When a missing Rh atom in RhSi (space group Pnma, #62) is calculated with PBEsol + dilute-defect thermodynamics (remark: not checked against measurements), the effective formation energy at low temperature (stoichiometric crystal) is 2.21 eV.

When an O atom (of a hydroxyl; neighbours Ga at 1.87 Å (which has 4 O), In at 2.22 Å (6 O); H at 0.980 Å; 0.98 Å from the defect) at interstitial H (charge +1; as a hydroxyl; nearest metals Ga at 2.4 Å, In at 2.7 Å, Ga at 2.8 Å, Zn at 2.9 Å and Ga at 2.9 Å) in InGaZnO4 in a low-density amorphous state at 5.53 g/cm³ is calculated with LAK on r2SCAN geometries (remark: such values missed their lab check; a learned potential made the glass), the quadrupole coupling C_Q of ¹⁷O is -6.00 MHz and the field-gradient asymmetry η is 0.56.

When tantalum solute at the Σ9 (221)[1-10] coincidence-site-lattice symmetric tilt boundary in bcc molybdenum (one solute per 0.89 nm² of boundary area) is calculated with DFT (PBEsol) (remark: the same calculation in r2SCAN missed its lab check), the segregation energy from a substitutional site in bulk Mo (negative if bound) (most stable site) is -0.35 eV.

When Si on Al's site next to a vacancy of O in α-Al2O3 (space group R-3c) (charge 0, spin 1/2, about C1 symmetry, nucleus: Si with 3 O at 1.78 to 1.93 Å, part of the defect and with the most spin) is calculated with DD-PBE0 on HSE06 geometries (remark: this charge is never the stable one; the isotropic part lacks core polarization), the isotropic ²⁹Si hyperfine coupling a is -1722 MHz and the axial ²⁹Si hyperfine coupling b (A∥ = a + 2b) is -14.9 MHz.

When (benzene)(1,3-cyclohexadiene)ruthenium adsorbed on OH-covered Cu2O(100) (5.6 bridging OH per nm²), a model for native Cu oxide (10 Pa gas pressure, 1.43 nm² cell) is calculated with transition-state theory on rev-vdW-DF2//r2SCAN+rVV10 (remark: not checked against measurements), the log10 of the equilibrium fractional coverage by the intact molecule, ignoring reactions (250 °C) is -7.3.

When the reaction Hf-N-H* + TaCl5 → Hf-N-TaCl4* + HCl (next cycle's ligand exchange; following N-H* + HfCl4 → N-HfCl3* + HCl and then N-HfCl3* + NH3 → N-HfCl2(NH2)* + HCl and then N-HfCl2(NH2)* + NH3 → N-HfCl(NH2)2* + HCl and then N-HfCl(NH2)2* + NH3 → N-Hf(NH2)3* + HCl; the grafted Hf is bonded to one N and two NH2 of the surface) on β-Si3N4(0001), surface coverage 6.0 NH2 nm⁻² and 6.0 NH nm⁻² (A = 1.50 nm² per surface cell) is calculated with r2SCAN+rVV10 (remark: other bonds change too), the zero-point correction to the activation barrier (from the adsorbed state) is -0.23 eV and the zero-point correction to the adsorption energy before reaction is 0.15 eV.

We ran ωB97M-V//ωB97X-D3(BJ) on the gas-phase dissociation WF2⁺ → WF⁺ + F (remark: not checked against measurements) and found that its dissociation energy at 0 K is 5.82 eV.

When a native Al interstitial in AlRe2 (space group I4/mmm, #139) (Al-Re dumbbell centred on the Re sublattice, lowest-energy variant found) is calculated with r2SCAN + dilute-defect thermodynamics with r2SCAN vibrations (remark: not checked against measurements), the log10 of the equilibrium concentration per lattice site at 400 °C (stoichiometric crystal) is -54.3, the log10 of the equilibrium concentration per lattice site at 400 °C (0.2 at.% excess Al) is -49.5 and the log10 of the equilibrium concentration per lattice site at 400 °C (0.2 at.% excess Re) is -59.2.

When CrB-type VB (space group Cmcm, #63) (J ⟂ [001] within the (010) surface plane, single crystal, Fuchs-Sondheimer-type diffuse surfaces with p = 0) is calculated with r2SCAN + a Boltzmann size-effect model (remark: not checked against measurements; its bulk resistivity comes from a calculation that missed its lab check), the square-wire resistivity at 295 K (5 nm wide) is 55.1 μΩ cm, the square-wire resistivity at 295 K (10 nm wide) is 34.2 μΩ cm and the square-wire resistivity at 295 K (20 nm wide) is 23.5 μΩ cm.

When Sc substituting for Al at the asymmetric 35.4° grain boundary (1 -4 1)/(-11 -4 5) (Σ27) in L12 Al3Sc (lowest arrangement found, 3.76 antisite atoms per nm²) is calculated with r2SCAN + Landauer transport (remark: this method missed its lab check on pure metals' clean boundaries), the specific resistance is 2.08 fΩ m², the mean electron reflection probability (incident from the (1 -4 1) grain) is 54.8 %, the mean electron reflection probability (incident from the (-11 -4 5) grain) is 53.8 % and the Landauer conductance per area is 0.2610 ×10¹⁵ S/m².

We ran harmonic transition-state theory on RPBE//rev-vdW-DF2 on the reaction Cu(hfac)(vtms)* + H* → Cu(vtms)* + Hhfac* on Al-terminated θ-CuAl2(001) (Hhfac: hexafluoroacetylacetone (enol), hfac: hexafluoroacetylacetonate, vtms: vinyltrimethylsilane, SiC5H12) (remark: only an estimate, as no saddle converged) and found that its log10 of the forward rate constant in s⁻¹ (200 °C, per site at unit coverages) is 3.0, its log10 of the forward rate constant in s⁻¹ (300 °C, per site at unit coverages) is 4.8, its log10 of the forward rate constant in s⁻¹ (400 °C, per site at unit coverages) is 6.0 and its log10 of the backward rate constant in s⁻¹ (300 °C, per site at unit coverages) is 2.3.

We ran RPBE on substitutional Ga on the Co site in ε-CoSi (remark: not checked against measurements) and found that its lowest principal value of the elastic dipole (positive if it expands the crystal) is 9.0 eV, its middle principal value of the elastic dipole (positive if it expands the crystal) is 9.0 eV and its highest principal value of the elastic dipole (positive if it expands the crystal) is 12.6 eV.

We ran r2SCAN meta-GGA on an O atom (bonded to 2 In and 1 Ga; 3.46 Å from the defect) at interstitial H (charge -1; as H on metal; nearest metals In at 1.7 Å, In at 2.0 Å, Ga at 3.2 Å, Ga at 3.5 Å and In at 3.5 Å) in amorphous oxide of In and Ga in the atomic ratio 1:1 (remark: such values missed their lab check; a learned potential made the glass; usually not the lowest form at this charge; includes a lasting rearrangement of the glass) and found that its quadrupole coupling C_Q of ¹⁷O is 5.14 MHz and its field-gradient asymmetry η is 0.53.

We ran HSE06+rVV10 on r2SCAN+rVV10 geometries on single gallium adatom on suspended monolayer HfS2 (1T polytype) without defects (remark: the same calculation in r2SCAN+rVV10 missed its lab check) and found that its binding energy (at its deepest site, against the free atom, positive if bound) is 2.21 eV.

We ran r2SCAN meta-GGA on wurtzite AlN co-doped with Zn (25% of cation sites) and Sn (25% of cation sites) (unstressed, disorder represented by a single Al24Zn12Sn12N48 quasirandom cell) (remark: not checked against measurements) and found that its lattice constant a is 3.242 Å and its lattice constant c is 5.232 Å.

We ran r2SCAN meta-GGA on an In atom (neighbours O at 2.09, 2.12, 2.18, 2.19 and 2.26 Å; nearest metal Ga at 3.09 Å; 4.0 Å from the defect) at an O vacancy (charge +1; the missing O was bonded to 1 In, 2 Ga and 1 Zn; nearest metals Ga at 1.8 Å, Ga at 2.3 Å, In at 2.3 Å, Zn at 2.8 Å and Ga at 3.4 Å) in a-In–Ga–Zn–O with cation ratio In:Ga:Zn = 2:3:1 (remark: not checked against measurements; a learned potential made the glass; this method's Ga and In couplings were 30 to 70% too small in two measured radicals; the isotropic part lacks core polarization; this form is never the stable one in HSE06) and found that its isotropic ¹¹⁵In hyperfine coupling is 54.6 MHz, its principal ¹¹⁵In hyperfine value (smallest in size) is 54.2 MHz, its principal ¹¹⁵In hyperfine value (middle in size) is 54.5 MHz and its principal ¹¹⁵In hyperfine value (largest in size) is 55.1 MHz.